Simulation summary

r²SCAN ΔSCF predicts that an O atom (neighbours Zn at 1.84 Å (which has 3 O), Ga at 1.85 Å (4 O), Zn at 1.89 Å (3 O); 2.8 Å from the defect) at an O vacancy (charge +2; the missing O was bonded to 1 In and 3 Zn; nearest metals In at 2.2 Å, Zn at 2.3 Å, Zn at 2.4 Å, Zn at 2.5 Å and Ga at 3.6 Å) in a-InGaZnO4 at a low density of 5.24 g/cm³ (remark: not checked against measurements; a learned potential made the glass; includes a lasting rearrangement of the glass; without the cell's charged background, about 0.2 eV higher per unit of positive charge) has an oxygen 1s core-level binding energy minus its mean value in the film without defects of 0.42 eV.
r²SCAN ΔSCF gives an O atom (neighbours Ga at 1.86 Å (which has 3 O), Ga at 1.87 Å (4 O), In at 2.33 Å (5 O), In at 2.47 Å (6 O); 2.11 Å from the defect) at an O vacancy holding one H (charge +1; as H on metal; the missing O was bonded to 1 In and 2 Ga; nearest metals Ga at 1.7 Å, Ga at 1.9 Å, In at 2.2 Å, Ga at 3.4 Å and In at 3.4 Å) in amorphous In-Ga-Zn-O (In:Ga:Zn = 1:4:1) (remark: not checked against measurements; a learned potential made the glass; without the cell's charged background, about 0.2 eV higher per unit of positive charge) an oxygen 1s core-level binding energy minus its mean value in the film without defects of 0.70 eV.